Simulation summary

Bi₂HgS₄ (space group Fd3̄m, no. 227) was studied in r²SCAN+D4, where its electron effective mass m* equals 0.11 m0. RaTeI (space group C2/m, no. 12) was studied in HSE06 hybrid DFT, where its calculated E_g equals 1.61 eV. Rb2PtO (space group P4/mmm) was studied in HSE06 hybrid DFT, where its V/N equals 32.1 Å3/atom. wurtzite AlN (space group P63mc) was studied in HSE06 hybrid DFT, where its calculated E_g equals 5.62 eV. When it is measured, the band gap is 6.2 eV (2H, 300 K). Na2Be3O4 (space group R32) was studied in r2SCAN meta-GGA, where its net magnetic moment μ equals 0.00 μ_B/atom. Within r²SCAN+rVV10, B4 MgSe is found to have a lowest optical phonon frequency at Γ of 59 1/cm, a wavenumber of the highest vibrational mode at the Brillouin zone center with TO–LO splitting of 347 1/cm and a mean infrared-active phonon frequency of 274 1/cm. YOBr (space group P4/nmm, no. 129) was studied in vdW-DF3-opt2, where its ΔH_f equals -3.10 eV per atom. NaSrBrCl2 (space group P63mc) was studied in r²SCAN, for one domain at 0 K, where its unsigned longitudinal piezoelectric modulus d in the c direction equals 68.4 pC/N. Na₂Au (space group Pnma, no. 62) was studied in r²SCAN, from the optical spectrum, where its intraband plasma frequency equals 4.09 eV. Within r2SCAN meta-GGA, CaPb₂F₆ (space group I4/mmm, no. 139) is found to have an ε(0) of 18.1. Within r²SCAN+rVV10, InSiHS (space group P3̄m1, no. 164) is found to have a calculated density of 3.42 g/cm3, an energy relative to the most stable decomposition products of 36 meV atom⁻¹ and a cohesive energy of the solid of 3.54 eV per atom. SiBr₂Cl₄ (space group P1, no. 1) was studied in r²SCAN+rVV10, where its net magnetic moment μ equals 0.00 μ_B/atom.